Simulation summary

compound & symmetry & system & method & remark & result \\
\hline
GaP & - & $\mathrm{O_{P}}$–$\mathrm{O_{P}}$ center & r²SCAN & - & metastable trap level E$_t$ − E$_v$ (2+/1+) 0.58 eV; metastable trap level E$_t$ − E$_v$ (1−/2−) 1.74 eV \\
monoclinic ZrAc$_2$Cs$_2$Se$_6$ & No. 12 & $\mathrm{Nb_{Zr}}$ & r2SCAN+rVV10 with HSE06 band edges & - & trap level E$_t$ − E$_v$ (1+/0) 1.43 eV; trap depth E$_c$ − E$_t$ (1+/0) 1.25 eV; trap level E$_t$ − E$_v$ (0/1−) 1.98 eV; trap depth E$_c$ − E$_t$ (0/1−) 0.70 eV; trap level E$_t$ − E$_v$ (1−/2−) 2.65 eV; trap depth E$_c$ − E$_t$ (1−/2−) 0.03 eV \\
(10$\bar{1}$4)-oriented rhombohedral Al$_2$ZnAg surface & No. 166 & Al2ZnAg-terminated, with Al2ZnAg beneath & r²SCAN & - & surface energy γ 0.64 J/m2 \\
Pb$_x$Sn$_{1-x}$Se (x = 0.933) & No. 225 & random mixed crystal & r2SCAN+rVV10 & - & ⟨d$_{NN}$(Pb–Se)⟩ 3.07 Å; ⟨d$_{NN}$(Sn–Se)⟩ 3.02 Å \\
HfO$_2$ & - & aluminum–vacancy pair moving on the hafnium sublattice, polar orthorhombic, -5 charge state & r²SCAN & The guest and the vacancy have formal charges of one sign, so they may repel, and be kept together only by the definition; this method missed its lab check & ΔE$_m$ ([0 0 1] direction) 2.27 eV \\
LaTi$_x$Ga$_{1-x}$O$_3$ (x = 0.875) & No. 62 & random mixed crystal & r2SCAN+U & - & formation energy from the elements -3.51 eV atom⁻¹ \\
tetragonal Li$_2$KAsSe$_4$ & No. 121 & $\mathrm{Mo_{As}}$ & r2SCAN+rVV10 with HSE06 band edges & further charges may be stable & trap level E$_t$ − E$_v$ (1+/0) 1.03 eV; trap depth E$_c$ − E$_t$ (1+/0) 0.76 eV \\
Sn$_2$La$_2$O$_7$ pyrochlore & - & neutral $\mathrm{V_{La}}$, La-rich & r²SCAN & - & formation energy without structural relaxation 15.72 eV; change in total magnetic moment 1 μ_B \\
(0 0 1)-oriented monoclinic Pd$_2$Ba$_3$Sb$_4$ surface & No. 12 & Sb-terminated, with Ba beneath & r2SCAN+rVV10 & - & surface energy γ 0.73 J/m2 \\
(1 1 $\bar{1}$)-oriented monoclinic CuNa$_2$F$_4$ surface & No. 14 & NaF-terminated, with F, F, NaF and 2 Cu beneath, from the bulk band edges & r²SCAN & - & ionisation energy 5.71 eV \\
alpha-Mg$_3$Sb$_2$ & - & $\mathrm{O_{Sb}}$ & r2SCAN+rVV10 with HSE06 band edges & - & trap level E$_t$ − E$_v$ (1+/0) 0.62 eV; trap depth E$_c$ − E$_t$ (1+/0) 0.00 eV \\
low quartz (SiO$_2$) & - & $\mathrm{V_{O}}$–$\mathrm{Mg_{Si}}$ center & r²SCAN & the host may rearrange around Mg_Si–v_O(+2); a lower state of Mg_Si–v_O(+2) may be missing; Mg_Si–v_O(+2) may not be converged & trap level E$_t$ − E$_v$ (2+/1+) -0.36 eV \\
gamma-Y2Si2O7 & P21/c & F on O's site, site 4e at 0.29 0.55 0.14, in the growth that favours it most & r2SCAN with HSE06 band edges & further charges may be stable & defect formation energy ΔH$_D$,q (q = +1, E$_F$ = E$_V$) -2.98 eV; defect formation energy ΔH$_D$,q (q = 0, E$_F$ = E$_V$) 2.33 eV; defect formation energy ΔH$_D$,q (q = -1, E$_F$ = E$_V$) 6.74 eV \\
2H-Ge & - & $\mathrm{Li_{i}}$, in the growth that favours it most & r2SCAN with HSE06 band edges & - & defect formation energy ΔH$_D$,q (q = +1, E$_F$ = E$_V$) 0.44 eV; defect formation energy ΔH$_D$,q (q = 0, E$_F$ = E$_V$) 0.82 eV \\
stannite CdAg$_2$GeSe$_4$ & - & $\mathrm{Co_{Ge}}$ & DD-RSH-CAM & - & trap level E$_t$ − E$_v$ (0/1−) 0.25 eV; trap depth E$_c$ − E$_t$ (0/1−) 0.93 eV; trap level E$_t$ − E$_v$ (1−/2−) 0.56 eV; trap depth E$_c$ − E$_t$ (1−/2−) 0.62 eV \\
(0 0 1)-oriented monoclinic Cu$_2$La$_2$O$_5$ surface & No. 15 & Cu-terminated, with CuO$_2$ beneath & r²SCAN & - & perpendicular relaxation of the outermost copper atoms away from the slab's central plane -0.26 Å \\